V_O defect in the vicinity of the interface between a-Al$_2$O$_3$ and the (001) surface of SnO, 3-coordinated site (all Al) in amorphous Al$_2$O$_3$, 1.5 Å away from interface 2 by r2SCAN+rVV10 (remark: one site in one model; one charge is only metastable; a lower structure may be missing; the same calculation in HSE06 missed its lab check) -> thermodynamic charge transition level ε(+2/+1) referenced to the SnO valence band maximum -0.61 eV, thermodynamic charge transition level ε(+2/0) referenced to the SnO valence band maximum -0.57 eV